First-principles data

transition-state theory on r2SCAN+rVV10 gives the reaction SiH3CH3(g) → SiH3* + CH3* (dissociative adsorption; SiH3 goes to the Si rest atom and CH3 to the Si adatom) at an adatom and the nearest rest atom (bare Si and bare Si) on clean Si(111)-2×2 with adatoms (periodic cell with a 1.54 nm² cross section) (remark: this method missed its lab check on barriers) a log10 k for the surface reaction of the adsorbed reactant (k in s⁻¹, 800 °C) of 5.1 and a log10 k for the surface reaction of the adsorbed reactant (k in s⁻¹, 1000 °C) of 5.9. transition-state theory on HSE06-D3(BJ)//r2SCAN+rVV10 predicts that the reaction O-H* + AlCl3 → O-AlCl2* + HCl (first ligand exchange) on amorphous SiO2 with a surface OH concentration of 4.1 per nm² (1.45 nm² slab cell) (remark: r2SCAN+rVV10 missed its lab check on barriers; a lower path may exist; one patch of a glass that a learned potential made; the products lie above the transition state) has a log10 k (s⁻¹) for barrier crossing from the adsorbed state, 100 °C of 3.0, a log10 k (s⁻¹) for barrier crossing from the adsorbed state, 200 °C of 4.9, a log10 k (s⁻¹) for barrier crossing from the adsorbed state, 300 °C of 6.1 and a log10 k (s⁻¹) for barrier crossing from the adsorbed state, 400 °C of 6.9. transition-state theory on HSE06-D3(BJ)//r2SCAN+rVV10 predicts that the reaction SiH2Cl2(g) → SiH2Cl* + Cl* (dissociative adsorption) at the two atoms of one dimer (bare Si and bare Si) on hydrogen-covered Si0.5Ge0.5 (001) surface with 2×1 periodicity, apart from the reaction site (2.46 nm² slab cell) (remark: r2SCAN+rVV10 missed its lab check on barriers; one random arrangement of the alloy) has a log10 k (s⁻¹) for barrier crossing from the adsorbed state, 800 °C of 11.2 and a log10 k (s⁻¹) for barrier crossing from the adsorbed state, 1000 °C of 11.3.